ScAu2 (101) in No. 139, top layer Au, then Sc by r2SCAN meta-GGA => isotropic part of the surface stress tensor (positive for tension) 0.7 N/m
HfRhCuSn in F-43m, (100) surface, ending in half a plane of RhCu over HfSn by r2SCAN meta-GGA => outward displacement of the outermost Cu atoms relative to the slab centre -0.27 angstrom, outward displacement of the outermost Rh atoms relative to the slab centre -0.36 angstrom
Ga4SiO8 in C2/m, Ga on Si's site by HSE06 hybrid DFT (remark: further charges may be stable) => acceptor level (0/-) above E_v 0.77 eV, acceptor level (0/-) below E_c 3.83 eV
copper tungstate (001) in No. 2, top layer a half layer of O, then WO2 by r2SCAN meta-GGA => μ_loc (topmost Cu atoms) 0.62 μ_B
cubic indium germanate, Cl incorporated on the O sublattice (Cl_O), 48f site, fractional coordinates 0.42, 0.12, 0.12 by r2SCAN with HSE06 band edges (remark: further charges may be stable) => donor level (+/0) above E_v 3.08 eV, donor level (+/0) below E_c 0.01 eV
monoclinic zirconium dioxide in No. 14, Sr–F complex (Sr_Zr–F_i) by HSE06 hybrid DFT (remark: Sr_Zr–F_i(0) can rearrange into a lower defect; the host may rearrange around Sr_Zr–F_i(0); Sr_Zr–F_i can rearrange into a lower defect) => net spin magnetic moment m_s at defect charge 0 1 μ_B
Pd2HfIn (100) in No. 225, top layer a half layer of Pd, then HfIn by r2SCAN meta-GGA => surface energy σ 1.81 J/m^2
molybdenum ditelluride in No. 11 by r2SCAN+rVV10 => theoretical band gap of the monolayer 0.00 eV